{"compound": "Lu3SbO6", "space_group": "R3", "method": "r2SCAN+rVV10", "theoretical E_gap [eV]": 3.16}
{"compound": "Cd2SnO4", "space_group": "Pbam", "method": "HSE06 hybrid DFT", "theoretical minimum direct energy gap [eV]": 2.12, "density ρ [g/cc]": 7.64, "energy above the convex hull of competing phases [meV atom⁻¹]": 21}